First-principles data

bare, unpassivated (0001) surface of the α polymorph of Al2O3, surface Al atom (bonded to 3 O, and to S of the adsorbate; 0.4 Å above the adsorbate-free surface's top heavy atom) beside adsorbed atomic S, at a coverage of 0.73/nm² by PBEsol ΔSCF on r²SCAN+rVV10 geometries (remark: its lab check passed, but had no case like this; its calibration, in a metal, may not carry over) => EB(Al 2p3/2) (adsorbate-free surface E_vac = 0, calibrated to one experimental line) 78.68 eV
β-Si3N4(0001) with 6.0 F and 6.0 NH per nm², C atom (bonded to 2 H, C and Al; one of 3 alike) of intact adsorbed AlEt3, coverage 0.67 per nm² by r²SCAN ΔSCF on r²SCAN+rVV10 geometries (remark: not checked against measurements; at best metastable, as a reacted form is lower) => binding-energy shift ΔEB of the C 1s level relative to C with 2 H, C and Al as neighbors in gaseous Et3Al -1.16 eV, ΔBE_initial(C 1s) vs. C bonded to 2 H, C and Al in gaseous triethylaluminum -0.37 eV, carbon 1s core-level shift, final-state component, relative to C bonded to 2 H, C and Al in gaseous triethylaluminum (TEAl) -0.79 eV
bare Pt(111), surface Pt atom (bonded to 9 Pt, and to W of the adsorbate; 0.1 Å above the adsorbate-free surface's top heavy atom; one of 3 alike) beside the adsorbed product of the step WCl4* → WCl3* + Cl* (earlier: WCl5 dissociates at its bond to Cl), coverage 0.94 per nm² by r²SCAN+rVV10 (remark: the program warned about the relaxation's electronic state; the product may have lower forms) => d_min(Pt–Pt) 2.70 Å, largest bond length d(Pt–Pt) 2.88 Å, r(Pt_surf–W_ads) 2.55 Å
Si dangling bond back-bonded to two O atoms and one Si atom near the SiO2/Si0.75Ge0.25(110) interface (Si0.75Ge0.25 strained to Si), 1.4 Å into the amorphous SiO2 from interface 1, total charge -1, reaction: Si-H → H in one of that atom's back bonds by r²SCAN (remark: one path at one site in one model; the bonds that change differ from those named; an end point may not be fully relaxed; the reactants have a lower arrangement; the same calculation in HSE06 missed its lab check) => energy of the initial state relative to the neutral passivated site alone and an electron at the conduction edge of Si0.75Ge0.25 2.57 eV
beta-Ga2O3 (space group C2/m), S on O's site next to a vacancy of O, on the O site with 3 Ga neighbours at a mean 1.91 Å and the O site with 3 Ga neighbours at a mean 1.91 Å, net spin 0 μB at charge +2 and 1 μB at charge +1, in a metastable form at charge +2 by r²SCAN + one-dimensional multiphonon theory with HSE06 coupling (remark: one charge is never the lowest (negative U); one vibration describes it poorly; the host also self-traps holes; the repulsion is overstated; such values missed their lab check badly, and real capture can be far faster) => direct nonradiative multiphonon hole capture cross section at T = 300 K, initial charge state +1 2.3e-23 cm²
Se-site-doped ZnSe (F-43m) with 6.9×10²⁰ P atoms per cm³ (3.12% of that sublattice), neutral dopants in a periodic supercell, undoped r2SCAN lattice parameters, without SOC by HSE06 on r²SCAN geometries (remark: this method missed its lab check) => calculated change in the gap between the host-like VBM and CBM on doping -0.076 eV
amorphous Ga-Zn mixed oxide with a molar Ga-to-Zn ratio of 5:1, Ga atom (neighbours O at 1.90, 1.92, 1.94 and 2.05 Å; H at 1.60 Å; nearest metal Ga at 2.80 Å; 1.6 Å from the defect) at two interstitial H from a split H2 (charge 0; as one H on metal and a hydroxyl; the metals nearest to either H are Ga at 1.6 Å, Ga at 2.4 Å, Ga at 2.5 Å, Zn at 2.8 Å and Ga at 3.0 Å) by LAK on r²SCAN geometries (remark: such values missed their lab check; a learned potential made the glass) => ⁷¹Ga NMR quadrupolar coupling parameter C_Q 19.9 MHz, EFG tensor asymmetry 0.62
α-cristobalite SiO2(101) with 4.9 Q³ silanols/nm², surface O atom (bonded to Si, and to V of the adsorbate; 0.1 Å above the adsorbate-free surface's top heavy atom) beside the adsorbed product of the step O-VOCl2* + H2O → O-VCl2(OH)2* (earlier: VOCl3 binds at O-H and loses Cl as HCl), at a coverage of 0.61/nm² by r²SCAN on r²SCAN+rVV10 geometries (remark: the product may have lower forms) => Q_Bader of O (ground state) -1.25 e, final-state partial charge on O from Bader analysis, including the charge of the core hole -0.79 e
an O vacancy with 2 N in place of 2 O beside it near the interface of amorphous HfO2 on monolayer MoS2, 1.1 Å into the amorphous HfO2 from interface 1 by HSE06+D3(BJ) (remark: one site in one model; a metastable level; involves a charge at which two N have bonded as N2 or its anion; the defect moves or rebonds away from this site; includes a wider rearrangement of the stack; this method missed its lab check) => energy separation from the monolayer MoS2 VBM up to the (+6/+5) transition level 1.66 eV, energy separation from the monolayer MoS2 VBM up to the (+5/+4) transition level 1.44 eV
OH-terminated m-HfO2(-111) (terminal OH: 2.3 nm⁻², bridging OH: 2.3 nm⁻²), I atom (bonded to Si; one of 2 alike) of intact adsorbed SiI4, at a coverage of 0.76/nm² by HSE06 ΔSCF on r²SCAN+rVV10 geometries (remark: its lab check passed, but had no case like this; partly dissociated, with a bond stretched by over 18%; at best metastable, as a reacted form is lower) => EB(I 3d5/2) (adsorbate-free surface E_vac = 0, calibrated to one experimental line) 624.95 eV
AlHF2 adspecies on the Al termination of Ni2Al3(10-11) by detailed balance with unit sticking on RPBE//rev-vdW-DF2 (remark: the same calculation in rev-vdW-DF2 missed its lab check on binding energies) => log10 of the rate constant for desorption in s⁻¹ at 200 °C -1.4, log10 of the rate constant for desorption in s⁻¹ at 300 °C 1.8, log10 of the rate constant for desorption in s⁻¹ at 400 °C 4.1
tetragonal strontium titanium oxide, Ag_Ti center, overall spin moment 1 μB when the defect charge is 0, 2 μB when it is -1 by HSE06 (remark: one charge is never the lowest (negative U); depends on the cell's size; may include a distortion of the host itself; such values missed their lab check) => Franck–Condon energy EFC in final charge state 0, from the ground-state geometry of initial charge state -1 0.99 eV, Huang-Rhys parameter for charge state 0, from the relaxed geometry of charge state -1 21, effective mode energy in charge state 0, one-dimensional 0/-1 configuration coordinate 39 meV, Franck–Condon energy EFC in final charge state -1, from the ground-state geometry of initial charge state 0 1.15 eV, Huang-Rhys parameter for charge state -1, from the relaxed geometry of charge state 0 23, effective mode energy in charge state -1, one-dimensional 0/-1 configuration coordinate 43 meV
fluorinated (-111) surface of monoclinic HfO2 with 18.3 F atoms per nm², reaction Hf* + 4 F* + 3 CH3SH(g) → Hf vacancy + HfF(SCH3)3(g) + 3 HF(g) at a top Hf atom (originally bonded to 6 F; already out on the surface, 6.3 Å from its lattice site), for a reconstructed variant of the surface, lateral cell area 1.31 nm² by HSE06-D3(BJ)//r²SCAN+rVV10 (remark: r2SCAN+rVV10 missed its lab check on which materials etch; the surface has many rebuilt forms, and lower ones may exist; the surface is metastable, as it has a lower form) => overall reaction energy per removed atom 4.93 eV
amorphous In-Ga-Zn-O (In:Ga:Zn = 1:4:1), In atom (bonded to 5 O; to 4 O without the defect; 3.30 Å from the defect) at interstitial H (charge +1; as a hydroxyl; nearest metals Ga at 2.4 Å, Ga at 2.6 Å, In at 2.6 Å, Zn at 2.8 Å and In at 3.3 Å) by HSE06 on r²SCAN geometries (remark: such values missed their lab check, which had only other elements; a learned potential made the glass; includes a lasting rearrangement of the glass) => ¹¹⁵In NMR quadrupolar coupling parameter C_Q -247 MHz
interstitial C near the interface of HfO2/SiO2 on Si(001) (model 2), 0.1 Å into the amorphous SiO2 from interface 3, the second interface of SiO2 with HfO2, bonded to 2 O + 1 Si at charge +2, bonded to 1 Hf + 1 O + 1 Si at charge -1 by HSE06 (remark: one site in one model; a metastable level; includes a wider rearrangement of the stack; not converged with the cell's size; this method missed its lab check; includes rebonding) => ΔQ (+1/0) 23.7 amu^½ Å
an extra Ag atom in amorphous Si3N4, mean over cells' lowest sites by r²SCAN (remark: not checked against measurements; a learned potential made the glass; the guest binds to a flaw of the glass in some cells; charge or spin leaves the guest in some cells; inside a band) => (2+/+) level relative to the valence band maximum -0.37 eV
Si (silicon), Ni_i–Sn_Si complex, charge +1, spin 1/2, about Cs symmetry, nucleus: Ni with 5 Si at 2.26 to 2.38 Å and 1 Sn at 2.52 Å, part of the defect and with the most spin by PBEsol on HSE06 geometries (remark: transition-metal guests' couplings missed their lab check; sensitive to the k-mesh; the orbital term is left out, and may be large) => ⁶¹Ni anisotropic hyperfine coupling (A∥ − A_iso)/2 8.64 MHz
the reaction SiH2I2* → SiH2I* + I* on Ni-terminated δ-Ni2Si(100) (axes b < a < c) precovered with 13.4 Si per nm², 1.05 nm² cell by RPBE//rev-vdW-DF2 (remark: the surface itself rearranges; the saddle is mainly another motion than the bond's breaking; it binds differently on the clean surface) => change in transition-state energy from the clean surface, with both energies relative to the gas 1.73 eV
gaseous Mo(NtBu)2H, name: bis(tert-butylimido)hydridomolybdenum by G0W0@ωB97X-D3(BJ)//ωB97X-D3(BJ) (remark: not checked against measurements) => binding energy of occupied level 19, counted from the highest, with levels of like energy grouped 22.3 eV, binding energy of occupied level 20, counted from the highest, with levels of like energy grouped 22.7 eV, binding energy of occupied level 21, counted from the highest, with levels of like energy grouped 26.5 eV
gas-phase dissociation Mo(CO)5(SMe2) → Mo(CO)4(SMe2) + CO by r²SCAN-D4//ωB97X-D3(BJ) (remark: not checked against measurements) => bond dissociation energy at 0 K 1.65 eV
amorphous In-Ga oxide (In:Ga = 1:5), O atom (bonded to 1 In and 2 Ga; 3.65 Å from the defect) at interstitial H (charge -1; as H on metal; nearest metals Ga at 1.5 Å, In at 2.2 Å, Ga at 2.7 Å, Ga at 3.1 Å and Ga at 3.2 Å) by LAK on r²SCAN geometries (remark: such values missed their lab check; a learned potential made the glass; usually not the lowest form at this charge) => ¹⁷O NMR quadrupolar coupling parameter C_Q 4.92 MHz
AlOs (space group Pm-3m), free-standing 3.03 nm thick (111) film, conduction along [1-21] at 300 K, 35 layers of atoms, each face ending in aluminum by PBEsol + non-self-consistent spin-orbit coupling on rescaled r²SCAN geometries (remark: not checked against measurements) => ballistic conductance normalised to width 30.8 G₀/nm, ballistic conductance per unit cross-sectional area 0.788 ×10¹⁵ S/m², conductance per unit cross section relative to bulk in the ballistic limit 0.632, conductivity normalised by its bulk value at the same constant τ 0.368
substitutional Ru (for Al) at the NiAl(110)‖Ta(110) coincidence interface with bcc Ta, one impurity atom per 0.70 nm², near-coincidence match of 2:3 surface cells, in-plane rotation 0°, misfit accommodated by straining the tantalum 0.1% and 0.1% by r²SCAN (remark: not checked against measurements; an idealized interface, with no sites tried inside the Ta) => ΔE_seg for the lowest-energy segregation site, bulk NiAl substitutional reference (negative = attractive) -1.13 eV
oxygen interstitial close to the amorphous HfO2/amorphous InGa3Zn2O8 interface, 0.7 Å deep in the amorphous HfO2 measured from interface #1, number of bonds: 2 to O for charge +2 e, 2 to Hf and 2 to Zn for charge -2 e by TASK (remark: one site in one model; a metastable level in HSE06; the glass itself may hold the carrier; includes a wider rearrangement of the stack; the same calculation in HSE06 missed its lab check) => defect level (-1/-2) above EV of a-InGa3Zn2O8 0.68 eV